Calculated properties

- BaF22Sb2Xe5 [Fmmm, #69]: DFT (r2SCAN) energy separation between the two highest valence bands 0.11 eV